According to PBE+D3, dolomite CaMgC2O6 (R-3) has a calculated smallest direct gap of 5.491 eV.